Calculated properties

* cubic titanium nitride (Fm-3m, No. 225), open step edge running parallel to [11-2] on N-terminated (111) terraces, unreconstructed single-layer step, from vicinal (375) with terrace width 7.4 Å, most stable edge termination in PBEsol at midpoint chemical potentials, its lowest-coordinated atom being 3-fold coordinated N, deficient by 1 N per period relative to the bulk and terraces: LDA on rescaled PBEsol geometries (remark: such dipoles came out smaller than the few measured ones) step dipole moment per period (positive if it lowers the work function) 2.360 D